First-principles data

| Formula | Case | Theory | Remark | Restoring force on NH3 at 13.3 fs [eV/Å] | Restoring force on NH3 at 29.8 fs [eV/Å] | Restoring force on NH3 at 52.3 fs [eV/Å] | Restoring force on NH3 at 79.3 fs [eV/Å] | Restoring force on NH3 at 112.3 fs [eV/Å] |
|---|---|---|---|---|---|---|---|---|
| initially bare TiN(100), then modified (added H: 8.4 per nm²) | recoil ejection of NH3 from the surface, kick along the outward normal to the group NH3 as a whole, which has 1 N-Ti bond to the surface and whose N lies 0.65 Å below the highest atom, 0.71 nm² cell at 0 K, one trajectory after a recoil of 1.492 eV | r2SCAN molecular dynamics | may be off, as the trajectory didn't conserve energy well | 1.08 | 0.74 | 0.35 | 0.15 | 0.06 |